First-principles data

r²SCAN+SOC run on hexagonal Nb4B2SnAs (#187) (remark: doubtful: it includes the strain energy of another functional's geometry) finished: E_form = -0.65 eV per atom
optPBE-vdW run on TaNiGa (P-6m2), (11-20) surface, 6.2 Å film (remark: doubtful: it includes the strain energy of another functional's geometry) finished: surface energy = 2.13 J/m^2
HSE06 run on trigonal BeSrAsH (#156), (11-20) surface plane, 5.9 Å film finished: geometric slab thickness excluding atomic radii = 5.666 Å, shortest interatomic contact = 1.418 Å
HSE06 run on MoIr5 (C2/m), (010) surface, 5.8 Å film finished: vacuum work function = 5.14 eV